Calculated properties

When substitutional F_O in the TiN(001)-electrode/a-HfO2/TiN(001)-electrode stack (N = 8.6×10¹³ cm⁻², 2.0 Å from the electrode's outermost plane at interface 1, site with 2 Hf and 1 Ti bonds) is calculated with PBEsol (remark: one site in one model; not checked against measurements), the formation energy at the electrode's Fermi level (against F2 molecules and O2 molecules) is 0.50 eV.